DFT results

According to ωB97X-D3(BJ), gaseous Ta(CH2SiMe3)Cl4 (name: tetrachloro(trimethylsilylmethyl)tantalum) has a Ta Hirshfeld charge of 0.62 e, a Hirshfeld charge on the trimethylsilylmethyl ligand of -0.06 e, a lowest Hirshfeld (stockholder) charge at any one chlorine centre of -0.15 e and a maximum Hirshfeld atomic charge q$_{max}$(Cl) of -0.13 e.